DFT results

Task: estimate the DFT (PBE) result for RbMnBr3(10-10) (P63/mmc, hexagonal) (film 6.6 angstroms in thickness).
Answer: mean distance to the nearest neighbour 2.851 Å, distance between the film's outermost nuclei 4.200 Å and shortest distance between two atoms 2.664 Å

Q: What does DFT (PBEsol) give for the (001) surface of Zr2N (P42/mnm) (4.9 Å film)?
A: The mean distance to the nearest neighbour is 2.120 Å, the distance between the film's outermost nuclei is 3.140 Å and the shortest distance between two atoms is 2.068 Å.

Q: What does DFT (PBEsol) give for rhombohedral GeSe(11-20) (film 11.7 angstroms in thickness)?
A: The mean distance to the nearest neighbour is 2.580 Å, the distance between the film's outermost nuclei is 9.822 Å and the shortest distance between two atoms is 2.521 Å.

Task: estimate the DFT (PBE) result for the (001) surface of ScGaO3 (C2/m) (17.6 Å film).
Answer: mean distance to the nearest neighbour 1.898 Å, distance between the film's outermost nuclei 16.45 Å and shortest distance between two atoms 1.821 Å